Simulation summary

According to r²SCAN+SOC, ZnAlC in F-43m has a minimum optical phonon frequency ω_min at the Γ point (imaginary modes negative) of 178.1 1/cm.

At the PBE+D3 level, ordered KI₀.₅Br₀.₅ in P4/mmm shows an isotropic shear modulus μ (Hill approximation) of 6.45 GPa, a polycrystalline Young's modulus (Hill) of 16.83 GPa, an elastic stiffness c11 of 36.84 GPa, an elastic stiffness c12 of 3.00 GPa and an elastic stiffness c13 of 3.22 GPa.